Simulation summary

crystal, symmetry, case, theory, result
Al₁₀ZnO₁₆, "R3m, no. 160", "vacant Zn site (Va_Zn), in the growth environment that most promotes this defect", r2SCAN with HSE06 band edges, formation energy (E_F = E_g/2) 1.67 eV
(011)-oriented Ti₅C₄N surface, "Immm, no. 71", "terminated by a half-occupied layer of N, with Ti beneath", DFT-r2SCAN, direction-averaged surface stress (tensile positive) 0.8 N/m
TiGeTe₆, "C2/m, no. 12", "Se replacing Te (Se_Te), most favourable growth environment for this defect, position 4i, (x, y, z) = (0.37, 0, 0.54)", r2SCAN+rVV10 with HSE06 band edges, formation energy at the VBM for charge state 0 0.29 eV; formation energy at the VBM for charge state -2 1.79 eV
FeSi₄P₄, "P1, no. 1", "S replacing P (S_P), Wyckoff position 1a (0.16, 0.01, 0.31)", r2SCAN with HSE06 band edges, (+1/0) donor level above the valence band 1.83 eV; (+1/0) donor level below the conduction band 0.04 eV